Computed values

compound  system  theory  remark  result
MoNi4/cadmium telluride (001) interface  -  DFT-r2SCAN  -  interface energy 1.01 J/m^2
Fddd TiGe2(111) on Pnma Ca2Sn(100)  -  r2SCAN+rVV10 with HSE06 band edges  this method failed a lab check: a barrier's change between two metals on one substrate  Schottky barrier Φ_n 0.37 eV; Schottky barrier Φ_p 0.01 eV
interface between largely disordered Be3W and a-ZrO2  -  DFT-r2SCAN  a learned potential made the glass; this method failed its lab check  WF_eff 3.901 eV
SrCaSi(100)/neodymium oxide (0001)  -  r2SCAN+rVV10  -  work of separation 0.79 J/m^2; shortest film–substrate distance 2.27 Å; interface dipole Δ -0.62 eV
aluminum/boron arsenide (110) interface  -  r2SCAN with HSE06 band edges  this method failed a lab check: a barrier's change between two contacts on one III–V crystal; this method failed a lab check: a barrier's change between two nitrides or other such compounds on Si or Ge  Schottky barrier Φ_n 1.57 eV; Schottky barrier Φ_p 0.20 eV
GaW on amorphous ZrO2  -  r2SCAN with HSE06 band edges  a learned potential made the glass; doubtful  Schottky barrier Φ_p 3.886 eV
Cd3Os on amorphous SiO2  -  DFT-r2SCAN  a learned potential made the glass  WF_eff 3.762 eV; Φ_m,vac (separated metal slab) 3.870 eV; work of adhesion W_ad for rigid separation 0.205 J/m^2
CaZrO3/LaAl0.25Sc0.75O3 on LaAl0.25Sc0.75O3(001)  -  a dielectric-dependent hybrid + SOC  this method failed a lab check: barrier for electrons  conduction band offset ΔE_c (positive if lower in CaZrO3) 0.639 eV
silver gallium telluride (101)/tin telluride (110)  -  r2SCAN+rVV10  -  work of separation 0.37 J/m^2; shortest film–substrate distance 2.79 Å; interface dipole Δ 0.08 eV
Ga(010) on VB(111) (CrB structure)  -  r2SCAN+rVV10  -  work of separation 2.75 J/m^2; min(W_sep, 2γ_metal) 2.64 J/m^2; θ_c 0 deg; equilibrium interface separation d_eq 1.68 Å
silver(001) in contact with Ti-ended tetragonal perovskite-type lead titanate (100)  -  r2SCAN+rVV10 with HSE06 band edges  -  Schottky barrier Φ_n 0.74 eV
MoSi2(110) film on Si(001) substrate, Y on the Mo site at the interface  areal density 1.12 × 10¹⁴ cm⁻²  DFT-r2SCAN  another sort of site lies lower; an idealized interface; this method failed its lab check  n-type Schottky barrier height 0.45 eV; Φ_Bp 0.33 eV
a-Sr0.6Sc0.4O1.2–4H-SiC interface  -  dielectric-dependent PBE0  a learned potential made the glass  computed energy gap of the insulator 4.940 eV
magnesium germanium nitride (100)/monoclinic hafnium oxide (10-1) heterojunction  -  r2SCAN+rVV10 with HSE06 band edges  -  valence band offset ΔE_v (positive if lower in HfO2) 0.98 eV; conduction band offset ΔE_c (positive if lower in HfO2) -0.52 eV
YPd3(100)/hafnium triselenide (001)  -  r2SCAN+rVV10  -  shortest film–substrate distance 2.58 Å; interface dipole Δ -1.30 eV
magnesium tungstate (11-1)/silver indium telluride (001) heterojunction  -  r2SCAN+rVV10 with HSE06 band edges  -  valence band offset ΔE_v (positive if lower in AgInTe2) -2.87 eV; conduction band offset ΔE_c (positive if lower in AgInTe2) 1.15 eV
ruthenium aluminide (110)/zirconium silicate (100)  -  r2SCAN+rVV10  this method failed a lab check: work of separation  work of separation 1.08 J/m^2
titanium dioxide (100) [P4_2/mnm]/lead selenide (100)  -  r2SCAN+rVV10  -  work of separation 0.32 J/m^2; shortest film–substrate distance 2.93 Å; interface dipole Δ 0.47 eV
silver aluminum telluride (110)/copper indium telluride (110) heterojunction, fit 3  -  r2SCAN+rVV10  this method missed its lab check  valence band offset ΔE_v (positive if lower in CuInTe2) -0.55 eV; conduction band offset ΔE_c (positive if lower in CuInTe2) 0.74 eV
Fm-3m Pd(100) on Fm-3m TaN(100)  -  r2SCAN+rVV10  -  work of separation 3.61 J/m^2; shortest film–substrate distance 2.34 Å; contact potential difference V_CPD 2.13 eV
Al in place of Si at the interface of GaP on Si(001)  1.69×10¹⁴ per cm²  DFT-r2SCAN  -  dopant segregation energy (interface minus Si bulk) -1.04 eV
holmium monosulfide (100)/cubic hafnium oxide (110)  -  r2SCAN+rVV10  this method failed a lab check: work of separation  work of separation 1.21 J/m^2
erbium dihydride/cadmium telluride (001) interface  -  r2SCAN with HSE06 band edges  this method failed its lab check; 4f levels left out  Schottky barrier Φ_n -0.18 eV; Schottky barrier Φ_p 1.42 eV
MnIr(112)/strontium pyroborate (001)  -  r2SCAN+rVV10  -  shortest film–substrate distance 1.99 Å; interface dipole Δ 2.14 eV